Computed values

Calculations on CsNi₂GeO₃(AsO₄) [R-3] with r2SCAN+U+rVV10 yield a max. atomic moment of 1.72 μ_B, a spontaneous magnetization of 0.00 T and an energy of the lowest non-ferromagnetic order relative to the ferromagnetic state of -2.4 meV per magnetic atom. With r2SCAN, we obtain for the (110) face of Ti₂RuIr₂Ge₂ [I-42d] a specific surface energy of 2.04 J/m2. With PBEsol, we obtain for MgSc₂Zr₂N₅ [I4/mmm] a net spin moment of 0.00 μB/atom. Calculations on the (100) surface of Co2Zn11 [I-43m] with r2SCAN yield a vacuum work function of 4.43 eV. With RPBE, we obtain for the (01-11) face of Fe₂Ga [P-3m1] an adsorption energy of intact H₂ (RPBE) of -0.12 eV. Calculations on ScZrN₂ [P4/mmm] with r2SCAN yield a modulus of elasticity in shear of 179 GPa and an E-modulus of 431 GPa. Calculations on L12 NiAu₃ with r2SCAN yield a bulk modulus B0 of 162 GPa. With r2SCAN, we obtain for Ag₂Nb₁₃S₂₄ [P3m1] a max. atomic moment of 0.88 μ_B, a spontaneous magnetization of 0.00 T, a magnitude of the spin polarisation P at the Fermi energy of 0.00 % and an energy of the lowest non-ferromagnetic order relative to the ferromagnetic state of -63 meV per magnetic atom. Calculations on the (001) face of TaGeSi [P4/nmm] with r2SCAN yield a vacuum work function of 4.36 eV. Calculations on Re₃BC [Cmcm] with r2SCAN yield a ρ of 17.37 g/cc, an energy above the lowest-energy combination of other phases of 323 meV/atom, a cohesive energy (E_coh) of 7.06 eV/atom and a total density of states (TDOS) at EF of 0.51 per eV per atom. With r2SCAN+rVV10, we obtain for the (001) face of Sb₈Te [C2/m] a vacuum work function of 4.65 eV. With r2SCAN, we obtain for Mn₃FeCo₄ [R-3m] a volume per atom of 11.5 Å³ per atom. With r2SCAN, we obtain for the (110) face of MnRhB₂ [Amm2] a vacuum work function of 4.90 eV. With r2SCAN, we obtain for Ti4Ta2O13 [P2/m] a net spin moment of 0.00 μB/atom. Calculations on the (110) surface of MgS [P4mm] with r2SCAN yield a specific surface energy of 0.48 J/m2. Calculations on NaTiW3Si8N16 [P-6m2] with r2SCAN yield a calculated bandgap of 0.00 eV.